CuPt-ordered Ga<sub>0.5</sub>Al<sub>0.5</sub>As (space group #160), substitutional antimony on the arsenic site (SbAs) (next to 1 Al and 3 Ga), 1-in-14 replacement
functional: PET-MAD-S 1.6 (machine-learned potential)
substitutional energy: 0.66 eV

Pd<sub>4</sub>Se(001) (space group #114), 11.3 Å slab
functional: PBEsol
density of electronic states g(E) within roughly 0.2 eV on either side of the Fermi level: 0.635 states/eV per atom

In<sub>3</sub>Ag<sub>7</sub> (space group #156), substitutional tin on the indium site (SnIn) (site 3 of 3), 16.7% Sn substitution
functional: PBE+D3(BJ)
a: 3.017 Å
c: 24.38 Å
mean distance between the dopant and its 9 nearest neighbours: 3.034 Å
change in average atomic volume: 0.381 %

WNbS<sub>4</sub> (space group #8), sheet, 2-layer slab
functional: PBE+D3(BJ)
cleaving energy: 0.62 J/m²

K2NaCl3 (space group I4/mmm), (110) surface, 12.4 Å film
functional: PBE
valence band maximum below the vacuum level: 6.24 eV

B20 NiSi (space group P213), (001) surface, 6.8 Å film
functional: SevenNet-0 (machine-learned potential)
surface energy σ: 0.69 J/m²

Mo<sub>2</sub>WSi<sub>6</sub>(001) (space group #21), 6.6 Å slab
functional: PW91
calculated electronic band gap: 0.00 eV

Ca4PSbO (space group I4mm), (100) surface, 6.8 Å film
functional: PBEsol
WF: 3.39 eV